Simulation summary

MgLaPd2Ga in I-4m2
functional: MACE-MPA-0 (machine-learned potential)
formation energy per atom: -0.74 eV per atom

tetragonal TiCr3Al2 in P4/mmm
functional: r2SCAN meta-GGA
remark: doubtful
volume: 14.4 Å³/atom

MgCd4Te2Se3 in P1
functional: DD-RSH-CAM
calculated Eg: 2.03 eV

orthorhombic SrSn4Se2S3 in Immm
functional: r2SCAN meta-GGA
calculated Eg: 0.27 eV